{"formula": "short-circuited capacitor of wurtzite Al0.67Sc0.33N (0001) between a Pt(111) bottom electrode and an Au(111) top electrode", "case": "8 cation planes thick, ordered alloy with zigzag chains of the rarer cation, fcc Pt and fcc Au strained to fit the film, abrupt single-domain model, polarized away from the top interface, at the interface that the polarization points toward", "xc": "r2SCAN+rVV10", "remark": "not checked against measurements", "vertical distance between the outermost film cations and the electrode's surface plane [angstrom]": 2.40, "buckling of the first electrode layer [angstrom]": 0.13, "areal Bader charge density of the nearer half of the electrode [e/nm²]": -5.24, "mean Bader charge q_Bader of the film's outermost N [e]": -2.19, "height of the film's outermost N atom relative to its last cation plane [angstrom]": -0.42}
{"formula": "short-circuited RuAl(110)/Hf0.5Zr0.5O2(001)/RuAl(110) capacitor with a ferroelectric Pca2_1 film", "case": "8 cation planes thick, ordered alloy, CsCl-type RuAl strained to fit the film, abrupt single-domain model, polarization counted from cubic fluorite, with 1/2 O removed for each outermost cation at its top interface, polarized away from the top interface, at the interface that the polarization points away from", "xc": "r2SCAN+rVV10", "remark": "not checked against measurements", "vertical distance between the outermost film cations and the electrode's surface plane [angstrom]": 2.61, "buckling of the first electrode layer [angstrom]": 0.31, "areal Bader charge density of the nearer half of the electrode [e/nm²]": -0.15, "mean Bader charge q_Bader of the film's outermost O [e]": -1.40, "height of the film's outermost O atom relative to its last cation plane [angstrom]": 1.51}